Compound; Space group; Case; Functional; Remark; Result
non-crystalline In–Ga–Zn oxide with [In]:[Ga]:[Zn] = 2:3:1; -; "O atom (bonded to 2 In and 2 Ga; 3.05 Å from the defect) at interstitial H (charge -1; as a hydroxyl; nearest metals Ga at 2.4 Å, Ga at 2.5 Å, In at 2.6 Å, Ga at 2.8 Å and In at 3.2 Å)"; DFT (r2SCAN); "not checked against measurements; a learned potential made the glass; the structure isn't a minimum in HSE06; metals trap two of the electrons, and in HSE06 such forms are almost never as stable as charge +1; without the cell's charged background, about 0.2 eV higher per unit of positive charge; with the core hole its sign may differ"; "O 1s binding energy shift in the initial-state approximation, relative to the O mean in the pristine film 0.16 eV; change in the atom's initial-state O 1s binding energy on introducing the defect -0.14 eV"
F on O's site in amorphous In-Ga-Zn oxide (In:Ga:Zn = 3:1:1); -; mean over sites; HSE06 + transition-state theory with r2SCAN prefactors; "a learned potential made the glass; not checked against measurements; a lower hop is often missed; one hop doesn't show how mobile it is"; "log₁₀ of the minimum-barrier F site-to-site hop rate (per s), charge +1, at 100 °C -6.5; log₁₀ of the minimum-barrier F site-to-site hop rate (per s), charge +1, at 250 °C -1.0; log₁₀ of the minimum-barrier F site-to-site hop rate (per s), charge +1, at 400 °C 2.1"
N on O's site near the interface of SiO2 on the polar faces of Al0.25Ga0.75N; -; 1.3 Å into the amorphous SiO2 from interface 1, the metal face, (0001), of Al0.25Ga0.75N against SiO2, at a site bonded to 1 Ga + 2 Si; DFT (r2SCAN); "one site in one model; one charge is only metastable; the same calculation in HSE06 missed its lab check"; thermodynamic charge-state transition energy (+1/0) from the valence band top of Al0.25Ga0.75N -0.51 eV
Ni2Al3; P-3m1, no. 164; vacancy-mediated chromium diffusion, Ni sublattice, paired with V_Ni, rich limits at the elemental references or the onset of spontaneous vacancy formation, other compounds not considered; RPBE on r2SCAN geometries; "the same calculation in r2SCAN missed its lab check; an upper bound; diffusion in real samples may be far faster"; "activation energy of diffusion with equilibrium vacancies, Ni-rich 3.90 eV; activation energy of diffusion with equilibrium vacancies, Al-rich 2.41 eV"
Ni segregant at the Ta-terminated Ir(111)/WC-type TaN(0001) coincidence interface; -; area per solute 1.02 nm², supercell with 16:13 surface cells, rotation angle 13.9°, in-plane strains in TaN of 2.7% and 2.7%; DFT (r2SCAN); "this method missed its lab check; an idealized interface, with no sites tried inside the TaN; the host has moments that may be an artifact; the conductor would break within itself first"; "solute-induced change in the work of separation per solute atom in the Rice-Wang model, solute on the TaN side after fracture (negative = embrittling) -0.18 eV; shift in the work of separation per unit interface area due to segregation, for cleavage leaving the solute on TaN -0.03 J/m²"
F at the symmetric tilt GB in hcp Ru with boundary plane (10-13) and tilt axis [1-210]; -; dopant on Ru site, 4.5 dopant atoms/nm²; DFT (r2SCAN); -; "shortest F–Ru interatomic distance 2.08 Å; Bader partial charge on the F solute -0.69 e; dilation normal to the GB plane relative to the clean GB -0.08 Å"
tetragonal SrTiO3; -; Cd_Ti center, charge -1, spin 1/2, about C1 symmetry, nucleus: Cd with 6 O at 2.14 to 2.22 Å, part of the defect, 4.38 Å from the atom with the most spin; DD-PBE0 on HSE06 geometries; "this charge is never the stable one; some of the distortion may be the host's own; the isotropic part lacks core polarization"; "¹¹¹Cd isotropic hyperfine coupling constant 62.2 MHz; b(¹¹¹Cd) [A∥ = a + 2b] -19.0 MHz"
gaseous RuH(CO); -; name: carbonylhydridoruthenium; binary-encounter-Bethe (BEB) theory on G0W0 levels//ωB97X-D3(BJ); not checked against measurements; "total electron-impact ionization cross section at the peak 11.0 Å²; electron energy at which the ionization cross section peaks 74 eV"
Ru interstitial in a-La2Hf2O7; -; q = +1 e, averaged over the simulation cells; DFT (r2SCAN); a learned potential made the glass; "q_Bader(Ru) at the starting point of migration 0.65 e; net magnetic moment (spin) before the hop 1 μB; dNN(Ru) in the initial state of migration 2.01 Å; network deformation energy of the glass in the initial configuration of the diffusion hop 1.59 eV"
the gas-phase reaction Ru(EtCp)(dmpd) + Si(NH2)4 → Ru(dmpd)(NH2) + Si(NH2)3(cyclo[C(CH2CH3)CHCHCHCH]); -; "second reactant: a molecular model of an amino group; surface modeled: silicon nitride; dmpd: 2,4-dimethylpentadienyl"; ωB97M-V//ωB97X-D3(BJ); "not checked against measurements; another of the model's groups binds in the highest saddle, which may lie too low; a lower saddle may exist"; TS enthalpy at 298 K relative to separated reactants (singlet pathway, step 1 of 2) 194.4 kJ/mol
Si-Si bond cleavage in SiH(SiH3)2-SiH3 (a cluster model of silicon) by F⁻ in aqueous solution; -; with 6 extra water molecules treated explicitly, 1 mol L⁻¹ etchant, direct pathway involving no adduct; ωB97M-V/C-PCM//B3LYP-D4; this method missed its lab check; "Gibbs energy change ΔG for forming the prereaction complex from the separated reactants at 25 °C 31.1 kJ/mol; relative free energy of the post-cleavage intermediate carrying a new group on its center (25 °C, sum of isolated reactants set to zero) 98.2 kJ/mol; ΔG(TS2) vs. separated reactants (Si–O formation, 2 H transfers, 25 °C) 110.6 kJ/mol; ΔG of the product complex vs. separated reactants (25 °C) -23.8 kJ/mol"
reaction Zr(N(CH3)2)3(Cp)* → Zr(N(CH3)2)2(Cp)* + N(CH3)2* on Si-terminated ZrSi2(021) (axes c < a < b); -; -; harmonic transition-state theory on optB88-vdW//rev-vdW-DF2; the same calculation in rev-vdW-DF2 missed its lab check on barriers; "decadic logarithm of the forward rate coefficient in s⁻¹ at 200 °C 8.0; decadic logarithm of the forward rate coefficient in s⁻¹ at 300 °C 8.8; decadic logarithm of the forward rate coefficient in s⁻¹ at 400 °C 9.3; log10 kb (s⁻¹ per site, unit coverages) at 300 °C -5.3; log10 of the reaction probability per incident gas molecule at 300 °C -0.1"
dissociation of adsorbed N2 into 2 adsorbed N atoms on Ir(100); -; -; rev-vdW-DF2; not checked against measurements; energy change of the surface reaction, each species adsorbed on its own 0.29 eV
4H-SiC; -; nearest-neighbor Ti_Si–Mg_Si pair, 4H polytype, charge 0, spin 1, on the quasi-cubic site of Si and the quasi-cubic site of Si, about C1 symmetry, nucleus: Si with 4 C at 1.86 to 1.88 Å, 1.86 Å from the atom with the most spin; DD-PBE0 on HSE06 geometries; the ground state is unsure; site spin magnetisation (Voronoi-cell integration) 0.004 electrons
initially bare Ge(100), with buckled dimers (p(2×2)), then modified (added HF: 0.8 per nm²); -; recoil ejection of F from the surface, kick along the outward normal to the F atom, which has 1 F-Ge bond to the surface and is outermost, 1.28 nm² cell at 0 K; r2SCAN molecular dynamics; "this method missed its lab check on differences between elements' cohesive energies; the fragment may still share charge with the slab where its flight was stopped; from the kinematics of one elastic head-on hit from behind, so not a sputtering threshold"; "minimum He projectile energy E_min for the threshold recoil 8.92 eV; minimum Ne projectile energy E_min for the threshold recoil 5.13 eV; minimum Ar projectile energy E_min for the threshold recoil 5.87 eV; minimum Kr projectile energy E_min for the threshold recoil 8.51 eV; minimum Xe projectile energy E_min for the threshold recoil 11.6 eV; incident e⁻ energy at the onset of ejection by direct momentum transfer 42.6 keV"
W; Im-3m; randomly placed Ta atoms on W sites, 6.0 per 100 lattice sites; LDA on PBEsol geometries; -; N(EF) 0.42 states/(eV atom)
one adsorbed O atom on an Nb(110) substrate; -; -; transition-state theory on RPBE with r2SCAN+rVV10's prefactor; the same calculation in r2SCAN+rVV10 missed its lab check on barriers; "site-to-site jump frequency per path along the easiest direction at 25 °C 81000 s⁻¹; site-to-site jump frequency per path along the easiest direction at 100 °C 3.2e+06 s⁻¹; site-to-site jump frequency per path along the easiest direction at 250 °C 2.1e+08 s⁻¹; site-to-site jump frequency per path along the easiest direction at 400 °C 2.1e+09 s⁻¹"
amorphous ternary oxide containing indium and gallium in a mole ratio of 2 to 1; -; "O atom (bonded to 3 In and 1 Ga; 3.43 Å from the defect) at an O vacancy holding one H (charge -1; as H on metal; the missing O was bonded to 2 In and 2 Ga; nearest metals In at 1.6 Å, In at 2.0 Å, Ga at 2.2 Å, Ga at 3.0 Å and Ga at 3.3 Å)"; DFT (r2SCAN); "such values missed their lab check; a learned potential made the glass; it may ionize in a larger cell; metals trap two of the electrons, and in HSE06 such forms are almost never as stable as charge +1; includes a lasting rearrangement of the glass"; "oxygen-17 quadrupolar coupling C_Q -2.05 MHz; ηQ 0.46"
a single Y adatom on Pt(111); -; -; DFT (PBEsol); the same calculation in r2SCAN+rVV10 missed its lab check on barriers; minimum activation energy for surface diffusion by hopping 0.156 eV
amorphous InGaZnO4 with a low mass density of 4.75 g cm⁻³; -; O atom (neighbours Zn at 1.89 Å (which has 4 O), In at 2.06 Å (5 O), In at 2.10 Å (5 O)), defect-free, melt-quenched sample 5, broadened by 1 eV, energy scale aligned to the experimental peak of ZnO; r2SCAN with a full core hole; "such values missed their lab check; a learned potential made the glass"; "X-ray absorption onset E_onset at the O K edge (0.25 Mb criterion) 531.41 eV; O K-edge XAS centroid (528–548 eV) 538.22 eV; photon energy of the 1st of 4 absorption maxima at the oxygen K edge 533.5 eV; O K-edge XAS peak position (peak 2 of 4) 536.3 eV; O K-edge XAS peak energy E_peak (3rd of 4) 538.5 eV; location of the 4th of 4 maxima in the O K-edge absorption cross-section 542.3 eV"
gaseous Co(CO)2(NO)(CNMe); -; name: dicarbonyl(methyl isocyanide)(nitrosyl)cobalt; G0W0@ωB97X-D3(BJ)//ωB97X-D3(BJ); "not checked against measurements; spin-contaminated"; "binding energy of occupied level 7 counted down from the HOMO, degenerate levels counted once 13.2 eV; binding energy of occupied level 8 counted down from the HOMO, degenerate levels counted once 13.7 eV; binding energy of occupied level 9 counted down from the HOMO, degenerate levels counted once 14.1 eV; binding energy of occupied level 10 counted down from the HOMO, degenerate levels counted once 14.2 eV; binding energy of occupied level 11 counted down from the HOMO, degenerate levels counted once 14.4 eV; binding energy of occupied level 12 counted down from the HOMO, degenerate levels counted once 14.4 eV"
InP; F-43m, no. 216; interstitial copper at the 30° Shockley partial with an phosphorus core, Burgers vector 1/6⟨112⟩, line along ⟨110⟩, glide plane (111), core structure: glide set, with its core atoms paired along the line, one defect per 16.7 Å of line; DFT (r2SCAN); "this method missed its lab check in Si; includes the potential of a charged line, which depends on the cell"; "binding energy to the dislocation (positive = attractive) for a mid-gap Fermi level, charge state -1 at the core and +1 in the bulk 0.82 eV; segregation energy to the dislocation for charge state +1, sign chosen so that positive means attraction 0.15 eV"
ferroelectric LiTaO3; R3c, no. 161; Ag_Ta center; DD-RSH-CAM; -; "d_min(Ag–O), q = -1 1.96 Å; Δr(Ag) from the lattice site, q = -1 0.06 Å; d_min(Ag–O), q = -2 2.08 Å; Δr(Ag) from the lattice site, q = -2 0.05 Å; d_min(Ag–O), q = -3 2.09 Å; Δr(Ag) from the lattice site, q = -3 0.02 Å"
gaseous Ru(CO)3(OH2); -; name: aquatricarbonylruthenium; G0W0@ωB97X-D3(BJ)//ωB97X-D3(BJ); not checked against measurements; "binding energy of occupied level 7 counted down from the HOMO, degenerate levels counted once 15.1 eV; binding energy of occupied level 8 counted down from the HOMO, degenerate levels counted once 15.5 eV; binding energy of occupied level 9 counted down from the HOMO, degenerate levels counted once 17.3 eV; binding energy of occupied level 10 counted down from the HOMO, degenerate levels counted once 18.3 eV; binding energy of occupied level 11 counted down from the HOMO, degenerate levels counted once 18.6 eV; binding energy of occupied level 12 counted down from the HOMO, degenerate levels counted once 21.0 eV"